First-principles data

Task: estimate the r²SCAN+rVV10 result for the reaction AsH2C(CH3)3(g) + Cl* → AsHC(CH3)3* + HCl(g) (exchange with a surface group; the molecule's H atom bonds to the surface group's Cl atom, and the rest of the molecule stays on the surface) at a surface Ga atom on otherwise clean GaAs(001)-c(4×4)α (H adsorbed on an adjacent As atom, dimer at the centre of its block, A = 1.28 nm²).
Answer: TS distance between the H and Cl atoms that become bonded 1.49 angstrom, R(As-H) in the transition-state geometry, bond broken 1.86 angstrom, R(Ga-Cl) in the transition-state geometry, bond broken 2.59 angstrom and lower bound on the imaginary vibrational wavenumber of the transition state 437 cm^-1

Q: What does r²SCAN+rVV10 give for the reaction AsH3(g) + Cl* → AsH2* + HCl(g) (exchange with a surface group; the molecule's H atom bonds to the surface group's Cl atom, and the rest of the molecule stays on the surface) at a surface Ga atom on otherwise clean GaP(110) surface (H on an adjacent P atom, 1.25 nm² surface cell)?
A: The saddle-point distance R(H···Cl) of the bond formed in the reaction is 1.31 angstrom, the saddle-point distance R(As···H) of the bond broken in the reaction is 2.86 angstrom and the saddle-point distance R(Ga···Cl) of the bond broken in the reaction is 2.79 angstrom.